Calculated properties

| compound | space group | case | method | result |
|---|---|---|---|---|
| platinum monosulfide | #84 | - | r2SCAN+D4, averaged at 300 K | avg. mh* 0.99 mₑ |
| PdLaSi3 | #107 | - | r²SCAN | Allen-Dynes logarithmic average frequency ωln calculated with the r2SCAN functional 19.2 meV; defect-free London length λL with the r2SCAN functional 49 nm; r2SCAN superconducting coherence length in the clean limit 1831 nm; r2SCAN-calculated λ × mean-squared phonon energy 253 meV² |
| indium monosulfide | #62 | - | r2SCAN+rVV10 | modulus of elasticity in shear 18.8 GPa; tensile modulus 47.1 GPa |
| MoN | P63/mmc | - | GGA-PBEsol | electron-phonon resistivity at 300 K 15.3 uOhm cm |
| indium oxyiodide | #63 | - | r²SCAN | electron DOS mass 0.26 mₑ; electron effective mass in the lightest direction 0.24 mₑ; maximum directional electron effective mass 0.31 mₑ; energy separation to the next conduction band at the CBM 2.19 eV; valence-band DOS effective mass 2.54 mₑ; hole effective mass in the lightest direction 0.39 mₑ |
| RuPdAs2S2 | #4 | - | r2SCAN, of the electrons alone, at long wavelengths | optical birefringence 0.436; refractive index n 4.865 |
| TiThBa2O6 | #148 | - | r²SCAN | ion-clamped dielectric constant 4.74; lowest zone-centre optical mode frequency 26 cm-1; ω_max(Γ) with LO–TO splitting 759 cm-1; mean polar phonon frequency 139 cm-1 |
| Au2S3O12 | #9 | - | r2SCAN+rVV10 | atomic volume 18.3 Å^3/atom |
| sulvanite-type Cu3TaS4 | P-43m | temperature: 300, bands: hse06, carriers: electrons, doping: 19 | AMSET (r2SCAN's bands fitted to HSE06's, with spin-orbit coupling) | electron POP scattering rate at room temperature (undoped crystal) 7.7 per ps |
| TaNbSe2Br2 | Pmn21 | - | r²SCAN | electron DOS mass 2.13 mₑ; electron effective mass in the lightest direction 0.58 mₑ; maximum directional electron effective mass 0.74 mₑ; energy separation to the next conduction band at the CBM 0.05 eV; valence-band DOS effective mass 0.95 mₑ; hole effective mass in the lightest direction 0.61 mₑ |
| Bi2Pd3KTe2 | #164 | - | r2SCAN+rVV10 | atomic volume 25.8 Å^3/atom |
| ThAg2As2 | P-3m1 | - | HSE06 with spin-orbit coupling | theoretical E_gap 1.14 eV |